Computed values

Within PBEsol, TiTa3CN3 in P4mm, tetragonal is found to have a formation energy of -1.18 eV atom⁻¹.
Within LDA, Cs2La2ZnCdTe6 in Amm2 (remark: doubtful: it includes the strain energy of another functional's geometry) is found to have a formation energy of -1.09 eV atom⁻¹.
Sc3In2GaN6 in P-3m1 was studied in rev-vdW-DF2 (remark: doubtful: it includes the strain energy of another functional's geometry), where its formation energy equals -0.99 eV atom⁻¹.
Within r²SCAN, Ti4SiCN2 in Pmm2 is found to have a formation energy of -0.91 eV atom⁻¹.
Within PBEsol, ZnAg2SiTe4 in I-4, tetragonal is found to have a formation energy of -0.13 eV atom⁻¹.
Be2Na2SbAs in P-3m1, trigonal ((2,2) superlattice) was studied in PBEsol, where its formation energy equals -0.24 eV atom⁻¹.
SnCdSSe in R-3m, rhombohedral was studied in PBEsol, where its formation energy equals -0.47 eV atom⁻¹.
Ca4PI5 in C2/m, monoclinic was studied in PET-OMat-S (machine-learned potential), where its formation energy equals -1.65 eV atom⁻¹.
Cd5S2Te3 in Imm2 was studied in PBEsol+D3(BJ) (remark: doubtful: it includes the strain energy of another functional's geometry), where its formation energy equals -0.39 eV atom⁻¹.
Within r²SCAN+D4, LiHTe in Ama2, orthorhombic is found to have a formation energy of -0.49 eV atom⁻¹.
Within mBEEF, Sn2ZrHfS8 in C2/m, monoclinic (remark: doubtful: it includes the strain energy of another functional's geometry) is found to have a formation energy of -1.01 eV atom⁻¹.
Within AM05, Al4CdAs4S in R3m, rhombohedral is found to have a formation energy of -0.45 eV atom⁻¹.
Within MS-PBEl, In3ZnBa2 in Cm, monoclinic (remark: doubtful: it includes the strain energy of another functional's geometry) is found to have a formation energy of -0.47 eV atom⁻¹.
Al5PtNi4 in P4/mmm, tetragonal was studied in PBEsol, where its formation energy equals -0.72 eV atom⁻¹.
Within HSE06, AlRuTi4N2 in P-6m2, hexagonal (remark: doubtful: it includes the strain energy of another functional's geometry) is found to have a formation energy of -1.22 eV atom⁻¹.
Lu2Si2O7 in P21/c was studied in r²SCAN, where its formation energy equals -3.49 eV atom⁻¹.
Within LDA, HfPdNiGa in F-43m is found to have a formation energy of -0.65 eV atom⁻¹.
InHg2AgTe2Se2 in Fmm2, orthorhombic was studied in PET-MAD-S 1.6 (machine-learned potential), where its formation energy equals -0.33 eV atom⁻¹.
scandium monoselenide (ScSe) in P6_3mc, hexagonal was studied in rSCAN, where its formation energy equals -1.41 eV atom⁻¹.
Within PBEsol, Ba3Zr2SnO9 in P-3m1 is found to have a formation energy of -3.04 eV atom⁻¹.
LiTaRuPb in F-43m was studied in PBEsol, where its formation energy equals -0.06 eV atom⁻¹.
Within LDA, NbO2F in Cc (remark: doubtful: it includes the strain energy of another functional's geometry) is found to have a formation energy of -3.14 eV atom⁻¹.
CsNa2LaI6 in R3 was studied in PET-OMat-S (machine-learned potential), where its formation energy equals -1.56 eV atom⁻¹.
Within LDA, Hg2Mg3Se5 in R3m, rhombohedral is found to have a formation energy of -0.81 eV atom⁻¹.